Simulation summary

Crystal & Space group & Method & Result \\
\hline
Ca5Ga4Al intermetallic & P4/mmm & DFT (r2SCAN) & absorptive part of the interband relative permittivity at 3 eV 9.1; absorptive part of the interband relative permittivity at 5 eV 4.1 \\
thallium magnesium vanadium chloride Tl2MgVCl6 & P21/c & r2SCAN+U & normalized first moment of the occupied Cl 3p projected density of states about the VBM -3.32 eV \\
Ba3Mg3Al8 intermetallic & Immm & DFT (r2SCAN) & worst-axis resistivity scaling figure of merit ρ0 × λ 50.6 ×10⁻¹⁶ Ω m² \\
AuHI & Fmmm & r2SCAN+rVV10 & V/N 23.2 Å3/atom \\